Calculated properties

Within hybrid DFT (HSE06), a zinc–zinc defect pair (Zn_Ga–Zn_Ga) in GaN (gallium nitride) (energetically preferred configuration in each charge state) (remark: the pair may not be bound; not checked against measurements) is found to have a formation energy change ΔE_form at the VBM for defect charge -2 and a -1.5% hydrostatic change in cell volume of 87 meV, a formation energy change ΔE_form at the VBM for defect charge -2 and a +1.5% hydrostatic change in cell volume of -90 meV, a change in defect formation energy at -2% biaxial strain in the (001) plane for charge state -2, with the Fermi level at the VBM of 36 meV, a change in defect formation energy at +2% biaxial strain in the (001) plane for charge state -2, with the Fermi level at the VBM of -370 meV, a strain-induced shift in formation energy for the lowest-energy defect orientation, uniaxial stress along [100], -1% strain, q = -2, E_F = E_VBM of -68 meV and a strain-induced shift in formation energy for the lowest-energy defect orientation, uniaxial stress along [100], +1% strain, q = -2, E_F = E_VBM of -88 meV.

Within DFT (r2SCAN), an O atom (bonded to 3 In and 1 Zn; 3.87 Å from the defect) at an O vacancy (charge +2; the missing O was bonded to 4 In; nearest metals In at 1.8 Å, In at 2.4 Å, In at 2.9 Å, In at 3.0 Å and Zn at 3.2 Å) in a-In-Zn-O (cation ratio In:Zn = 5:1) (remark: such values missed their lab check; a learned potential made the glass) is found to have a ¹⁷O quadrupolar coupling constant C_Q of 2.00 MHz and an EFG asymmetry parameter η of 0.53.

Mg on Ga's site next to interstitial H in zinc-blende GaP in F-43m (charge -1, spin 1/2, about Cs symmetry, nucleus: Ga with 4 P at 2.37 to 2.49 Å, with the most spin) was studied in hybrid DFT (HSE06) (remark: this charge is never the stable one), where its spin-up minus spin-down electron count in the atom's Voronoi cell equals 0.220 electrons, its atomic s spin population ρ_s (PAW sphere) equals 0.097 electrons, its PAW-sphere p spin population of the atom equals 0.115 electrons and its d-projected spin magnetization within the atom's PAW sphere equals 0.002 electrons.

Within DFT-PBEsol, a single Cl adatom on Hf(0001) is found to have a d_min(adatom–Hf) at the lowest-energy adsorption site of 2.62 Å, a vertical adatom height in the most favourable adsorption site, referenced to the clean surface's outermost atom of 1.81 Å, an unsigned Hirshfeld spin moment of the adatom in its ground-state adsorption site of 0.00 μB and an energy in the hcp hollow less that in the fcc hollow of 0.136 eV.

Rh substituting for one Si atom at a depth of 4.5 Å in Si-terminated IrSi(011) (crystal axes b, a, c in order of increasing length) was studied in rev-vdW-DF2 (remark: this method missed its lab check on pure metals; a whole plane shifted sideways, so it may depend on the slab's size), where its Rh_Si defect formation energy with chemical potentials from solid Rh and solid Si equals 2.97 eV.

The Al primary knock-on atom (PKA) in AlF3 (aluminium fluoride) (α-AlF3, 6 F neighbours, 176-atom supercell at 0 K, PKA direction [-0.73 1 -0.27 0.68], 43° from the closest bond direction, impact parameter 0.8 Å with the F atom 3.6 Å ahead, single trajectory at E_PKA = 29.7 eV) was studied in r²SCAN molecular dynamics, where its displacement of the primary knock-on atom from its lattice site at 36.16 fs equals 2.89 Å, its displacement of the primary knock-on atom from its lattice site at 53.35 fs equals 3.51 Å, its displacement of the primary knock-on atom from its lattice site at 80.09 fs equals 3.27 Å, its displacement of the primary knock-on atom from its lattice site at 123.17 fs equals 2.64 Å, its displacement of the primary knock-on atom from its lattice site at 181.71 fs equals 2.13 Å and its displacement of the primary knock-on atom from its lattice site at 272.7 fs equals 1.81 Å.

The band of the O-H stretch of hydrogen-bonded OH bonded to two Al (the higher in wavenumber of 2 such; 3 modes per cell) at the reacting site after the step O-H* + Si(nPr)Cl3 → O-Si(nPr)Cl2* + HCl on hydroxylated α-Al2O3(0001) (15.3 bridging OH/nm²) (1.4 nm² surface cell) was studied in rev-vdW-DF2 (remark: the product may have lower forms), where its bond length averaged over the stretching bonds equals 0.973 Å.

a Si vacancy near the interface of pseudomorphic Si0.5Ge0.5 on Si(001) (7.5 Å into the Si from interface 1, at a site bonded to 4 Si) was studied in hybrid DFT (HSE06) (remark: one site in one model; shallow levels aren't counted), where its equilibrium trap charge state with the Fermi level at E_v of Si0.5Ge0.5 equals 0.00 e and its thermodynamically stable charge state at E_F = E_CBM in Si0.5Ge0.5 equals -2 e.

Substitutional nickel on the lithium site (Ni_Li) in ferroelectric lithium tantalate in R3c, rhombohedral was studied in r²SCAN with HSE06 band edges (remark: a charge may not be stable; this method missed its lab check on levels), where its no-phonon line energy for electron trapping by the defect in charge state +2 equals 3.78 eV, its relaxation energy E_rel (electron capture, initial charge +2) equals 1.26 eV, its average phonon energy ⟨ħω⟩ for electron trapping at a defect of charge +2 equals 69 meV, its lower limit on the Huang–Rhys factor for electron capture by a center of charge +2 equals 18.3, its classical electron capture barrier for charge state +2 equals 1.26 eV and its full width at half maximum of the emission band at 300 K for electron capture at charge +2 equals 0.74 eV.

The reaction HF(g) → F(surface) + 1/2 H2(g) on restructured form of adsorbate-free C54-TiSi2(001) after adsorbing 5.1 F per nm² (1.57 nm² supercell) was studied in r²SCAN+rVV10 (remark: not checked against measurements; a rebuilt layer, which a real surface needn't reach), where its average reaction energy from zero to this coverage equals -1.78 eV.

Within PBEsol on HSE06 geometries, P on O's site in bixbyite In2O3 in Ia-3 (charge +2, spin 1/2, about C1 symmetry, nucleus: In with 5 O at 2.11 to 2.23 Å and 1 P at 2.74 Å, 2.74 Å from the atom with the most spin) (remark: this charge is never the stable one; the isotropic part lacks core polarization) is found to have an isotropic part of the ¹¹⁵In hyperfine interaction of 47.7 MHz and a ¹¹⁵In dipolar hyperfine coupling T (A∥ = A_iso + 2T) of 19.9 MHz.

Within RPBE, S at the coincidence boundary between Mo (110) and Ti (0001) (Γ = 1/1.05 atoms/nm², 15:14 interface supercell, twisted by 0.4°, Ti lattice strained 1.4% and -0.6%) (remark: the same calculation in r2SCAN missed its lab check; an idealized interface, with no sites tried inside the Ti; the partner has distorted; a lower, rearranged form isn't counted; the host has moments that may be an artifact) is found to have a free-surface minus interface segregation energy per solute atom (Rice-Wang, negative = embrittling), with the solute on the Ti fracture surface of -1.54 eV.